| compound | case | method | remark | 0 K thermochemical threshold energy [eV] |
|---|---|---|---|---|
| the gas-phase dissociative electron attachment e⁻ + SnMeI3 → SnMeI2 + I⁻ | - | CCSD(T)//ωB97X-D3(BJ) | not checked against measurements | -0.42 |
| gas-phase dissociative electron attachment e⁻ + HiPr-fmd → CH3CHNCHNHCH(CH3)2⁻ + CH3 | parent molecule: N,N'-diisopropylformamidine | r2SCAN-D4//ωB97X-D3(BJ) | not checked against measurements | 2.94 |
| the gas-phase ion-pair formation e⁻ + Ir(SiH3)(CO)3 → Ir(CO)3⁻ + SiH3⁺ + e⁻ | - | PBE0-D3(BJ)//ωB97X-D3(BJ) | not checked against measurements | 8.72 |
| gas-phase dissociative electron attachment e⁻ + Zr(SiH3)(OMe)3 → Zr(OMe)3⁻ + SiH3 | - | ωB97M-V//ωB97X-D3(BJ) | not checked against measurements | 2.43 |
| gas-phase dissociative electron attachment e⁻ + GeCpCl3 → GeCpCl2⁻ (rearranged) + Cl | - | B2GP-PLYP-D3(BJ)//ωB97X-D3(BJ) | not checked against measurements | 0.48 |
| reaction GaH(PH<sub>3</sub>)(g) + e⁻ → Ga(PH<sub>3</sub>)⁺(g) + H(g) + 2e⁻ | - | PBE0-D3(BJ)//ωB97X-D3(BJ) | not checked against measurements | 8.08 |
| process CFBr<sub>2</sub>(g) + e⁻ → CBr<sub>2</sub>(g) + F⁺(g) + 2e⁻ | - | PBE0-D3(BJ)//ωB97X-D3(BJ) | not checked against measurements | 21.80 |
| process MoH<sub>2</sub>F<sub>2</sub>(g) + e⁻ → MoHF<sub>2</sub>(g) + H⁺(g) + 2e⁻ | - | r2SCAN-D4//ωB97X-D3(BJ) | not checked against measurements; a ground state's spin is unsure | 16.25 |
| gas-phase dissociative ionization e⁻ + ScCl3(OMe2) → ScCl2(OMe2) + Cl⁺ + 2 e⁻ | - | B2GP-PLYP-D3(BJ)//ωB97X-D3(BJ) | not checked against measurements | 18.20 |
| gas-phase dissociative ionization e⁻ + ZnH(SMe) → Zn(SMe)⁺ + H + 2 e⁻ | - | ωB97M-V//ωB97X-D3(BJ) | not checked against measurements | 11.11 |
| reaction CHBrI(g) + e⁻ → CHI⁺(g) + Br⁻(g) + e⁻ | - | ωB97M-V//ωB97X-D3(BJ) | not checked against measurements | 8.40 |
| gas-phase dissociative ionization e⁻ + SnCl3(NEtMe) → SnCl3 + NEtMe⁺ (rearranged) + 2 e⁻ | - | ωB97M-V//ωB97X-D3(BJ) | not checked against measurements | 7.68 |
| gas-phase ion-pair formation e⁻ + SnH3Ph → SnH3⁻ + Ph⁺ + e⁻ | - | PBE0-D3(BJ)//ωB97X-D3(BJ) | not checked against measurements | 9.61 |
| gas-phase dissociative electron attachment e⁻ + GaBr3(PMe3) → GaBr2(PMe3)⁻ + Br | - | PBE0-D3(BJ)//ωB97X-D3(BJ) | not checked against measurements | 1.63 |
| gas-phase dissociative electron attachment e⁻ + Co(CO)2(NO)(NCMe) → Co(CO)2(NCMe) + NO⁻ | NCMe: acetonitrile | B2GP-PLYP-D3(BJ)//ωB97X-D3(BJ) | not checked against measurements; spin-contaminated | 1.92 |
| the gas-phase dissociative electron attachment e⁻ + CHF2CN → CHFCN + F⁻ | parent molecule: difluoroacetonitrile | r2SCAN-D4//ωB97X-D3(BJ) | not checked against measurements | 1.01 |